Relaxed structures from a DFT study of gaseous VCl3(NHtBu); name: (tert-butylamido)trichlorovanadium

They can include metastable forms and fragments. An ion may have rearranged or come apart. Learned potentials proposed many of the starting structures.

The cation of VCl3(NHtBu) (4 C, 3 Cl, 10 H, 1 N and 1 V atoms, charge +1, singlet), relaxed in ωB97X-D3(BJ):
19
pbc="F F F"
V -0.725 -2.241 -0.631
Cl -2.342 -2.872 -1.743
Cl -0.877 -2.882 1.344
Cl 1.064 -2.932 -1.437
C 1.443 -0.097 0.551
C 0.125 0.522 0.091
C 0.361 1.63 -0.94
C -0.716 1.01 1.275
N -0.714 -0.518 -0.604
H 2.021 0.671 1.084
H 2.047 -0.44 -0.3
H 1.285 -0.932 1.25
H 0.911 1.25 -1.815
H -0.587 2.079 -1.276
H 0.962 2.426 -0.476
H -0.163 1.802 1.801
H -0.911 0.195 1.989
H -1.677 1.431 0.942
H -1.508 -0.103 -1.103

The anion of VCl3(NHtBu) (4 C, 3 Cl, 10 H, 1 N and 1 V atoms, charge -1, triplet), relaxed in ωB97X-D3(BJ):
19
pbc="F F F"
V -0.37 -1.927 -1.492
Cl -2.225 -2.12 -2.82
Cl -0.446 -3.563 0.091
Cl 1.487 -2.036 -2.804
C 1.363 -0.217 0.522
C 0.017 0.478 0.282
C 0.258 1.93 -0.163
C -0.811 0.459 1.58
N -0.689 -0.248 -0.765
H 1.938 0.3 1.308
H 1.961 -0.229 -0.403
H 1.208 -1.26 0.843
H 0.848 1.944 -1.093
H -0.702 2.438 -0.359
H 0.798 2.505 0.609
H -0.297 0.993 2.399
H -0.989 -0.583 1.889
H -1.791 0.939 1.419
H -1.557 0.196 -1.042

The neutral form of VCl2(NHtBu) (4 C, 2 Cl, 10 H, 1 N and 1 V atoms, triplet), relaxed in ωB97X-D3(BJ):
18
pbc="F F F"
V -1.94 -0.425 1.199
Cl -1.765 -1.858 2.885
Cl -3.442 1.205 1.082
C 0.246 1.026 -1.423
C 0.265 -0.044 -0.325
C 1.444 -1.004 -0.508
C 0.341 0.622 1.063
N -1.003 -0.782 -0.313
H 1.186 1.6 -1.435
H -0.594 1.721 -1.269
H 0.122 0.555 -2.411
H 1.38 -1.506 -1.486
H 1.437 -1.777 0.277
H 2.404 -0.465 -0.466
H 0.465 -0.123 1.869
H -0.545 1.272 1.26
H 1.186 1.32 1.141
H -1.189 -1.337 -1.139

The cation of VCl2(NHtBu) (4 C, 2 Cl, 10 H, 1 N and 1 V atoms, charge +1, doublet), relaxed in ωB97X-D3(BJ):
18
pbc="F F F"
V -1.432 -0.821 1.43
Cl -1.122 -2.75 2.199
Cl -3.315 0.085 1.637
C -0.102 1.306 -1.225
C 0.216 0.1 -0.339
C 1.432 -0.687 -0.831
C 0.413 0.542 1.132
N -0.958 -0.787 -0.251
H 0.759 1.991 -1.255
H -0.98 1.855 -0.854
H -0.307 0.977 -2.254
H 1.258 -1.055 -1.853
H 1.64 -1.551 -0.182
H 2.32 -0.037 -0.853
H 0.674 -0.307 1.813
H -0.445 1.143 1.527
H 1.266 1.224 1.25
H -1.317 -1.23 -1.093

The anion of VCl2(NHtBu) (4 C, 2 Cl, 10 H, 1 N and 1 V atoms, charge -1, quartet), relaxed in ωB97X-D3(BJ):
18
pbc="F F F"
V -2.324 -0.657 1.167
Cl -1.548 -1.871 3.01
Cl -4.354 0.499 1.146
C 0.459 1.08 -1.433
C 0.29 0.052 -0.299
C 1.296 -1.099 -0.499
C 0.57 0.732 1.048
N -1.072 -0.464 -0.279
H 1.483 1.494 -1.465
H -0.254 1.908 -1.297
H 0.252 0.611 -2.411
H 1.101 -1.615 -1.456
H 1.178 -1.834 0.312
H 2.341 -0.741 -0.51
H 0.449 0.014 1.874
H -0.139 1.56 1.209
H 1.596 1.138 1.083
H -1.325 -0.805 -1.202
